amorphous InGaZnO4 (cooled at 3 K/ps), Ga atom (bonded to 4 O; 3.48 Å from the defect) at interstitial H (charge +1; as a hydroxyl; nearest metals Zn at 2.3 Å, Ga at 2.4 Å, In at 2.5 Å, In at 2.8 Å and Zn at 3.0 Å); LAK on r²SCAN geometries (remark: such values missed their lab check; a learned potential made the glass; includes a lasting rearrangement of the glass); ⁷¹Ga C_Q 6.9 MHz